Calculated properties

With HSE06, we obtain for substitutional Ni on the Al site in 2H-AlN (charge -2, spin 1/2, about Cs symmetry, nucleus: Al with 4 N at 1.83 to 1.91 Å, 3.1 Å from the atom with the most spin, mean of 2 alike) (remark: the isotropic part lacks core polarization) a ²⁷Al isotropic hyperfine coupling constant of 3.65 MHz and a b(²⁷Al) = (A∥ − A_iso)/2 of 0.55 MHz.

With HSE06, we obtain for a defect pair of substitutional N on the O site and substitutional Hf on the Al site in corundum (Al₂O₃) (charge -1, spin 1/2, about C1 symmetry, nucleus: Al with 6 O at 1.81 to 1.99 Å, 3.58 Å from the atom with the most spin) (remark: the isotropic part lacks core polarization) a ²⁷Al isotropic hyperfine coupling constant of 18.8 MHz and a b(²⁷Al) = (A∥ − A_iso)/2 of 0.79 MHz.